- TiOF2 in P-6m2, element: K: r²SCAN+U size of the change of volume for each K atom added 5.0 Å³, mean voltage of filling it with K 2.79 V, capacity on filling it with K 78 mAh/g